Computed values

crystal & space group & functional & remark & alloy formation enthalpy from the Cmmm parent compounds CsSc2F7 and CsLu2F7 [meV/atom] \\
\hline
CsLuScF7 & Amm2 & DFT-HSE06 & doubtful: it includes the strain energy of another functional's geometry & 7.533 \\